europium trihydride (EuH₃) (Fm-3m) by DFT-r2SCAN => density 6.73 g/cc, ΔE vs. competing phases 104 meV per atom, cohesive energy 2.71 eV/atom, density of states at the Fermi level 0.62 per eV per atom
LiMnCrO₄ (Imma) by DFT-PBE => density 4.26 g/cc, ΔE vs. competing phases -22 meV per atom, cohesive energy 5.14 eV/atom